DFT results

Task: estimate the DD-RSH-CAM result for Ag on the Al site (AgAl) in aluminum nitride.
Answer: emission FWHM at 300 K for electron capture in charge state -1 0.55 eV

Task: estimate the rev-vdW-DF2//r²SCAN+rVV10 result for Mo(CO)6 adsorbed on a full inhibitor layer of trichloro(propyl)silane (bound by Si(nPr)Cl3 + H* → SiC3H7Cl2* + HCl; 2.7 per nm²), less one molecule per cell, on amorphous Al₂O₃ film surface with an areal OH density of 7.2/nm² (in-plane cell area 1.11 nm²) (remark: not checked against measurements; one patch of a glass that a learned potential made; the slab has a lower form).
Answer: E_ads of the molecule (negative = bound) -0.67 eV

Q: What does LAK ΔSCF on r²SCAN geometries give for the metal atom (of those within 4 Å) whose 1s level changes most at interstitial H (charge +1) in amorphous In-Ga-Zn oxide (In:Ga:Zn = 1:3:6) (remark: not checked against measurements; a learned potential made the glass; without the cell's charged background, about 0.2 eV higher per unit of positive charge; some sites aren't minima in HSE06; some sites include a lasting rearrangement of the glass)?
A: The Zn 2p core-level shift (CLS) averaged over 10 Zn sites and referenced to the mean Zn binding energy in the defect-free film is 0.33 eV, the minimum Zn 2p core-level binding-energy shift over 10 Zn sites (relative to the Zn mean in the defect-free film) is -0.25 eV, the Zn 2p core-level binding energy shift relative to the Zn average in the defect-free film (maximum over 10 sites where the atom is Zn) is 1.15 eV, the avg. ΔBE(Zn 2p) (3 sites bonded to 3 O, vs. mean Zn BE of the defect-free film) is 0.67 eV and the avg. ΔBE(Zn 2p) (5 sites bonded to 4 O, vs. mean Zn BE of the defect-free film) is 0.34 eV.

Task: estimate the LAK on r²SCAN geometries result for an O atom (bonded to 2 Ga and 1 Zn; 3.58 Å from the defect) at interstitial H (charge -1; as H on metal; nearest metals Ga at 1.5 Å and In at 3.3 Å) in low-density a-InGaZnO₄ model with ρ = 4.75 g·cm⁻³ (remark: such values missed their lab check; a learned potential made the glass; usually not the lowest form at this charge).
Answer: ¹⁷O NMR quadrupolar coupling parameter C_Q 3.72 MHz

Task: estimate the r²SCAN+rVV10 result for the band of the Ti-F stretch of F bonded to Ti (mixed with the motion of the slab's own bonds; one mode per cell) on fluorinated rutile TiO2(110), with 5.2 terminal F and 5.2 bridging F per nm² (1.1 nm² per periodic cell) (remark: not checked against measurements; one of several forms of this termination).
Answer: I_IR per cell (E ⊥ surface) 390 km/mol

Q: What does r2SCAN give for an In atom (bonded to 5 O; 3.45 Å from the defect) at an O vacancy holding one H (charge +1; as H on metal; the missing O was bonded to 1 In, 1 Ga and 1 Zn; nearest metals Ga at 1.8 Å, In at 2.0 Å, Zn at 2.8 Å, In at 3.4 Å and Zn at 3.7 Å) in In-Ga-Zn oxide (amorphous, 5:1:6 metal atomic ratio) (remark: such values missed their lab check, which had only other elements; a learned potential made the glass)?
A: The ¹¹⁵In NQCC (C_Q) is -209 MHz and the quadrupolar asymmetry is 0.89.

Task: estimate the r²SCAN-D4/SMD//B3LYP-D4 result for acidic Hf–O hydrolysis (cluster: Hf(OH)₃-OHf(OH)₃, model for: HfO₂, etchant: aq. H₃O⁺) (no further explicit waters, etchant at 1 mol/L, hydrolysis) (remark: this method missed its lab check; the change with temperature is unreliable; the metal has fewer neighbors than in many solids, so may react far more easily than its film; the metal may hold too few waters; with so few waters the separated reactants lie too high, so the etchant seems too reactive; ωB97M-V's barriers on metals are below measured ones; forms with a further bridge, which can be much lower, were left out).
Answer: per-bond log10 TST rate (rate in s⁻¹) for 1 M etchant at T = 80 °C 3.4 and per-bond log10 TST rate (rate in s⁻¹) for 1 M etchant at T = 160 °C 5.1

Q: What does rev-vdW-DF2//r²SCAN+rVV10 give for the etch step *In + *PH2 + HF(g) → *In-F + PH3(g) (HF turning PH2 into PH3; once the site has reacted with 1 HF) on InP(100)-(2×2), ending in P dimers with one H each (1.39 nm² slab cell) (remark: not checked against measurements; a better way to the gas may need less; a spin crossing wasn't calculated)?
A: The max_(i<j) (E_j − E_i) along the reaction path, including desorption is 2.25 eV.

Task: estimate the transition-state theory on optB88-vdW//r²SCAN+rVV10 (no better than guessing on published processes) result for the initial uptake of tetrakis(ethylmethylamido)hafnium with no inhibitor on clean Pt(111) vs. amorphous SiO₂ with 4.1 OH/nm² (precursor partial pressure 10 Pa) (remark: r2SCAN+rVV10 missed its lab check on sticking probabilities; first steps on ideal surfaces, not a film's selectivity; one patch of a glass that a learned potential made; the slab has a lower form; this approach missed its lab check on selectivity; uptake on Pt(111) may be too high; uptake on SiO2 may be too high).
Answer: log10 of the uptake rate ratio of Pt(111) to SiO₂ at 150 °C 0.0, log10 of the uptake rate ratio of Pt(111) to SiO₂ at 250 °C 0.0 and log10 of the uptake rate ratio of Pt(111) to SiO₂ at 350 °C 0.0

Q: What does r2SCAN give for hexagonal Sr1 Tl2 [P6₃/mmc, hexagonal] (r2SCAN lattice parameters and atomic positions)?
A: The Sharvin conductance per unit area through the (0001) plane is 0.152 ×10¹⁵ S/m², the Sharvin conductance per unit area through the (10-10) plane is 0.162 ×10¹⁵ S/m², the Sharvin conductance per unit area through the (11-20) plane is 0.164 ×10¹⁵ S/m² and the Sharvin conductance per unit area through the (10-11) plane is 0.162 ×10¹⁵ S/m².

Q: What does r²SCAN+rVV10 give for the ligand transfer F* + AlCl(CH3)2 → Cl* + AlF(CH3)2, which hands Cl to a top Si atom (originally bonded to 3 O and 1 F) on non-crystalline SiO₂ with 4.1 F atoms per square nanometre (1.45 nm² slab cell) (remark: not checked against measurements; one patch of a glass that a learned potential made)?
A: The energy of adsorption before the reaction step (negative if bound) is -0.80 eV and the reaction energy from the separated reactants to the separated products is 0.36 eV.

Q: What does r²SCAN+rVV10 on rev-vdW-DF2 geometries give for an ordered monolayer of the phosphonic acid C12H27O3P (R-PO(OH)2 → RPO3H* + H*, R = dodecyl, H* on a surface anion) on clean monoclinic HfO₂(-111) (grafting density 2.29 molecules/nm², 1 per simulation cell) (remark: not checked against measurements; protons moved, so the layer isn't quite the equation's product)?
A: The reaction energy per molecule relative to the uncoated surface and gas-phase molecules (negative = favorable) is -4.83 eV.

Q: What does detailed balance with unit sticking on r²SCAN+rVV10//rev-vdW-DF2 give for CH₂CHI(ads) on Cu(111) (remark: the same calculation in rev-vdW-DF2 missed its lab check on binding energies)?
A: The log10 k_des (s⁻¹) at 200 °C is 8.2, the log10 k_des (s⁻¹) at 300 °C is 9.5 and the log10 k_des (s⁻¹) at 400 °C is 10.4.

Task: estimate the PBEsol result for a 4-atom palladium nucleus on clean TiN(111) (Ti-terminated) (prior to any reaction with the substrate) (remark: the same calculation in r2SCAN+rVV10 missed its lab check; includes a change of the slab's own moment; a larger cell may hold a lower, longer shape; the slab's magnetism may be an artefact).
Answer: energy of the heaped or upright form less the flat-lying form 2.42 eV

Task: estimate the transition-state theory on rev-vdW-DF2//r²SCAN+rVV10 result for the reaction HfI4 → HfI3* + I* on model native oxide of Mo: a-MoO₃, 4.1 OH nm⁻² (in-plane cell area 1.46 nm², pressure of the gas 10 Pa) (remark: this method missed its lab check on sticking probabilities; a higher saddle may lie on the way; includes a rearrangement of the surface; no saddle was found; one patch of a glass that a learned potential made; the path is probably at a poor site; the product can fall back, so it assumes a further step that takes 1 s).
Answer: log10(r_net / s⁻¹) per site at 150 °C, competing reactions neglected -1.2, log10(r_net / s⁻¹) per site at 250 °C, competing reactions neglected -3.7, log10(r_net / s⁻¹) per site at 350 °C, competing reactions neglected -5.4 and log10(r_net / s⁻¹) per site at 450 °C, competing reactions neglected -6.6

Q: What does transition-state theory on HSE06-D3(BJ)//r²SCAN+rVV10 give for the reaction O-H* + Ru(chd)(CO)3 → O-Ru(CO)3(chd·H)* (Ru(chd)(CO)3 = tricarbonyl(1,3-cyclohexadiene)ruthenium) on amorphous Ta2O5 with 4.7 OH per nm² (1.27 nm² cell, gas at 10 Pa) (remark: r2SCAN+rVV10 missed its lab check on sticking probabilities; one patch of a glass that a learned potential made; the slab has a lower form; with estimated vibrations)?
A: The Arrhenius activation energy at 250 °C, relative to the adsorbed state is 1.45 eV, the log k (base 10, k in s⁻¹) for the surface reaction from the adsorbed state at 250 °C is -2.4 and the log10 of the forward rate per site in s⁻¹ at 250 °C, ignoring the reverse reaction is -5.2.